Computed values

Q: What does r2SCAN+rVV10 give for SrIn2As2 (P63/mmc)?
A: The average on-site force constant of Sr is 72 N/m, the average on-site force constant of In is 109 N/m and the average on-site force constant of As is 115 N/m.